[r²SCANh] PbHgS [P21/m, No. 11]: formation enthalpy = -0.33 eV/atom
[r2SCAN meta-GGA] Heusler ErCu2In: D_calc = 9.73 g/cm3, formation energy ΔEcp relative to the most competing phases = 31 meV per atom, electronic DOS g(EF) = 0.32 per eV per atom
[PBEsol, at the ground state's structure] Cs3Sr2H7 [I4/mmm, No. 139]: estimated energy of the trivalent cerium 5d state below the bottom of the conduction band = 1.50 eV
[r²SCANh] Cu16ScIn7Al8Se16S16 [P1, No. 1]: total magnetic moment per atom = 0.00 μB per atom
[r²SCAN+rVV10] CuAlSnS4 [P4122, No. 91]: formation enthalpy = -0.80 eV/atom
[the study of adsorption in HSE06 (starting from r²SCAN's structures)] PdAuPb [Cmcm, No. 63], (010) facet: HSE06 adsorption energy of C = 4.851 eV, HSE06 adsorption energy of CH3 = 1.60 eV, HSE06-calculated ΔE_C* − ΔE_CH3* = 3.25 eV
[r2SCAN meta-GGA] Ni20Ga3B6 [Fm-3m, No. 225] (remark: on (111)): PZC (r2SCAN) = 0.23 V, double-layer capacitance (r2SCAN) = 17.1 μF/cm²
[r2SCAN meta-GGA] PrMn2Ge2 [I4/mmm, No. 139]: D_calc = 6.83 g/cm3, formation energy ΔEcp relative to the most competing phases = -120 meV per atom, electronic DOS g(EF) = 0.44 per eV per atom
[r²SCAN+rVV10] Rb12O3Br5 [P-62m]: elongation of the equilibrium morphology = 1.15, flatness of the crystal's equilibrium form = 1, percentage of total facet area from the dominant form in the equilibrium morphology = 56 %, weighted surface energy of the Wulff shape = 0.20 J m-2, formation energy E_f of 5 nm NPs = -1.430 eV/atom
[r2SCAN meta-GGA] ordered Hf0.9375Ti0.0625O2 [Cm, No. 8], (10-1) facet: surface energy per unit area = 1.31 J m-2
[r2SCAN meta-GGA] MnPt2Al4 [R-3m, No. 166]: bulk modulus = 150 GPa
[the study of a defect (r²SCAN, against HSE06's band edges)] In2AlN3 [Cmc21, No. 36], Be substituting for Al (Be_Al): formation energy of the defect with the Fermi level at mid-gap, under growth conditions that favour it = 2.13 eV